Computed values

ordered Sr0.5Ca1.5Zn (P4mm) / HSE06 / lowest optical phonon at the zone centre (negative if imaginary) 46.66 cm⁻¹
Ge5Si (I-4m2), -0.8% biaxial strain in the (001) plane / rSCAN / energy relative to the unstrained cell 1.201 meV/atom / mean in-plane stress, positive in tension -1.240 GPa